Computed values

At the RPBE//r2SCAN+rVV10 level, the reaction H2O(g) → OH* + H* (dissociative adsorption) at two neighbouring atoms of a step's edge (bare Si and bare Si) on otherwise hydrogen-covered silicon (001)-(2×1) surface with SB steps in the nonrebonded configuration (4.73 nm² cell) (remark: not checked against measurements) shows an E_ads of the unreacted molecule (negative = bound) of -0.47 eV and an overall reaction energy, from the separated reactants to the product of -2.39 eV.
According to ωB97M-V//r2SCAN+rVV10, the reaction O-H* + SiMe3(NMe2) → O-SiMe3* + HNMe2 (first ligand exchange) on dried amorphous SiO2, with strained, exposed Si and 1.4 free OH per nm² (1.45 nm² cell) (remark: not checked against measurements; a more strongly bound state lies off this path; one patch of a glass that a learned potential made) has an E_ads of the unreacted molecule (negative = bound) of -1.02 eV.